compound, space group, system, functional, remark, result
"P63/mmc MoTe2(0001) with a Pnnm PtO2(100) overlayer, fit 2", -, -, r2SCAN+rVV10, -, work of separation 0.713 J/m²; shortest distance across 2.59 Å; interface dipole 2.26 eV
I-42d AgInSe2(110) with a Fm-3m Au(100) overlayer, -, -, r2SCAN+rVV10, -, shortest distance across 2.53 Å; interface dipole 0.0486 eV
Pm-3m K3OI(100) with an I4/mcm Zr2Ni(101) overlayer, -, -, r2SCAN+rVV10, -, shortest distance across 1.94 Å; interface dipole 2.93 eV
"BaxSr1−xHfO3 (x = 0.5)–BaxPb1−xHfO3 (x = 0.5) heterointerface, strained to SrSnO3 (001)", -, -, a dielectric-dependent hybrid with spin–orbit coupling, -, hole barrier from the first layer into the second -0.855 eV; calculated first layer's gap 5.99 eV; calculated second layer's gap 3.98 eV
R-3m SrSn2As2(0001) contact to Pmn21 Cu3PSe4(010), -, -, r2SCAN+rVV10 with HSE06 band edges, this method failed a lab check: a barrier's change between two metals on one substrate, electron barrier 0.159 eV; hole barrier 0.913 eV
ZnNi4La2Ge3, P4mm, -, DFT-r2SCAN, the magnetic order is undecided, net magnetic moment 0.09 μB/atom
AgInSe2O8, C2/m, -, DFT-r2SCAN, -, density 4.82 g/cm³; energy above competing phases 1 meV/atom; cohesive energy 3.64 eV/atom
"P63/mmc Mg(10-10) on Pnma GdAlO3(100), fit 2", -, -, r2SCAN+rVV10 with HSE06 band edges, this method failed a lab check: a barrier's change between two metals on one substrate; 4f levels left out, electron barrier 2.02 eV; hole barrier 4.82 eV
Pnma YF3(101) with a R-3m KErS2(0001) overlayer, -, -, r2SCAN+rVV10, -, work of separation 0.304 J/m²; shortest distance across 2.64 Å; interface dipole -0.964 eV
Fm-3m VN(100) contact to Pm-3m RbCaF3(100), -, -, r2SCAN+rVV10 with HSE06 band edges, this method failed a lab check: a barrier's change between two metals on one substrate, electron barrier 2.60 eV; hole barrier 6.12 eV
Pd2SrP2, I4/mmm, -, r2SCAN+rVV10, -, formation energy -0.92 eV/atom
P21/c Ag2SiS3(10-1) deposited on Fd-3m Si(111), -, -, r2SCAN+rVV10 with HSE06 band edges, -, valence offset (film less substrate) -1.40 eV; conduction offset (film less substrate) -0.00766 eV
R3c BiAlO3(11-20) deposited on P-4m2 CdZnTe2(100) [zincblende (110)], -, -, r2SCAN+rVV10 with HSE06 band edges, -, valence offset (film less substrate) -2.64 eV; conduction offset (film less substrate) -0.488 eV
amorphous Zr0.9Sn0.1O2 on GaN, -, -, r2SCAN with hybrid band edges, a learned potential made the glass, hole barrier 1.05 eV
SnSb2Te4/MoSe2 van der Waals heterostructure, -, -, r2SCAN+rVV10 with HSE06 band edges, -, electron barrier from the lower sheet into the upper -0.609 eV
R-3m RbDyS2(10-11) deposited on P42/mnm SnO2(100), -, -, r2SCAN+rVV10 with HSE06 band edges, 4f levels left out, valence offset (film less substrate) 2.38 eV; conduction offset (film less substrate) 2.67 eV
Pa-3 PtP2(100) on P4mm PbTiO3(100), -, -, r2SCAN+rVV10 with HSE06 band edges, -, valence offset (film less substrate) 1.66 eV; conduction offset (film less substrate) 0.558 eV
"Pnma YCuS2(001) on F-43m GaAs(111)B, fit 2", -, -, r2SCAN+rVV10 with HSE06 band edges, -, valence offset (film less substrate) -1.06 eV; conduction offset (film less substrate) 0.289 eV
F-43m BeS(111)B on P63/mmc MoTe2(0001), -, -, r2SCAN+rVV10, -, work of separation 0.447 J/m²; shortest distance across 2.52 Å; interface dipole 0.874 eV
VSi2 deposited on SiGe(001), -, -, r2SCAN with HSE06 band edges, -, electron barrier 0.723 eV; hole barrier 0.312 eV
P63/mmc CuScO2(11-22) deposited on Ima2 Sr2In2O5(100), -, -, r2SCAN+rVV10 with HSE06 band edges, -, valence offset (film less substrate) 0.297 eV; conduction offset (film less substrate) 1.65 eV
La4Ba3O9, R3, -, DFT-r2SCAN, -, shear modulus 31 GPa; Young's modulus 84 GPa
Pbcn CaB2O4(001) with a Pm-3m TmAu(110) overlayer, -, -, r2SCAN+rVV10, -, shortest distance across 2.15 Å; interface dipole 1.66 eV
Si0.09375Ge0.90625/Zn0.375Mg0.625S0.5Se0.3125Te0.1875 on GaAs(110), -, -, HSE06 with spin–orbit coupling, -, hole barrier from the first layer into the second 1.81 eV; calculated first layer's gap 0.745 eV; calculated second layer's gap 2.83 eV
ZrNI on InSe, -, -, r2SCAN+rVV10, -, binding energy 13.0 meV/Å²; spacing 3.63 Å; interface dipole -0.0950 eV
Fddd Ag2SO4(001) with a Fm-3m Pt(111) overlayer, -, -, r2SCAN+rVV10, this method failed a lab check: work of separation, work of separation 1.29 J/m²
P-3m1 SrZn2As2(10-11) deposited on Amm2 BaTiO3(100), -, -, r2SCAN+rVV10 with HSE06 band edges, -, valence offset (film less substrate) 3.44 eV; conduction offset (film less substrate) 1.01 eV
"Pm-3m RbGeI3(110) on Fd-3m Ge(100), fit 4", -, -, r2SCAN+rVV10 with HSE06 band edges, -, valence offset (film less substrate) -0.315 eV; conduction offset (film less substrate) -0.628 eV
R-3c LaAlO3(10-14) with a Cmcm ZrSi2(001) overlayer, -, -, r2SCAN+rVV10, this method failed a lab check: work of separation, work of separation 1.23 J/m²
I41/amd Mo2N(101) on Pca21 ZrO2(210), -, -, r2SCAN+rVV10, -, shortest distance across 2.11 Å; interface dipole 0.394 eV
Cr2Mn3Ga, P-3m1, no spin, DFT-r2SCAN, -, volume 11.2 Å³/atom
IrNi on amorphous Al2O3, -, -, DFT-r2SCAN, a learned potential made the glass, work function of the parted electrode 4.72 eV; unrelaxed work of separation 1.60 J/m²